Crystal; Symmetry; Case; Functional; Remark; Result
RbLiCrO4; P6_3, no. 173; Pt on the Li site (Pt_Li), on 1 of 6 sublattice sites; vdW-DF2; doubtful: it includes the strain energy of another functional's geometry; substitution energy 5.35 eV
Sn7Ge2Si5; Imm2, no. 44; In on the Sn site (In_Sn) (site 6 of 7), on 1 of 14 sublattice sites; EV93; -; density of states within about 0.4 eV of the Fermi level 0.118 states/eV per atom
RuZnCd5; Immm; -; r2SCAN+SOC; doubtful: it includes the strain energy of another functional's geometry; energy of mixing from RuZn6 and RuCd6 in the Fm-3m structure 39.10 meV/atom
RhPCl2; -; Si on the P site (Si_P) in a sheet, on 1 of 9 sublattice sites; hybrid DFT (HSE06); doubtful: the cell's symmetry or starting geometry may have kept it from a lower structure; electron affinity 6.58 eV
HgGa4Sb4Se; R3m, no. 160; -; r2SCAN+rVV10; -; calculated gap between filled and empty levels 0.162 eV
RbLiBr2; Immm, no. 71; (100) facet, 10.7 Å thin film; DFT-PBEsol; -; surface energy 0.24 J/m²
PtCoO2; R-3m; Lu substituting for Pt, 1 in 7; r2SCAN+rVV10; -; substitution energy -4.17 eV
La3AuGa3Ge2; P-62m, no. 189; (10-10) facet, 12.6 Å thin film; DFT (r2SCAN); -; work function 2.56 eV